Calculated properties

PBEsol on HSE06 geometries predicts that an In–Cr defect pair (In_{Si}–Cr_{i}) in diamond cubic Si (charge +1, spin 2, about Cs symmetry, nucleus: Cr with 9 Si at 2.52 to 2.85 Å and 1 In at 2.61 Å, part of the defect and with the most spin) (remark: not checked against measurements) has a quadrupole coupling eQVzz/h of ⁵³Cr of 8.18 MHz.